DFT (r2SCAN) gives defect complex of N_O and F near the interface of amorphous HfO2 on amorphous In2O3 (0.6 Å into the a-In2O3 from interface 1) (remark: one site in one model; one charge is only metastable; the glass itself may hold the carrier; includes a wider rearrangement of the stack; its depth differs with its charge; the same calculation in HSE06 missed its lab check) a trap energy ET − EV for the +2/+1 transition, with respect to the a-In2O3 valence band of 1.33 eV, a trap energy ET − EV for the +1/0 transition, with respect to the a-In2O3 valence band of 1.32 eV and a trap energy ET − EV for the 0/-1 transition, with respect to the a-In2O3 valence band of 1.46 eV.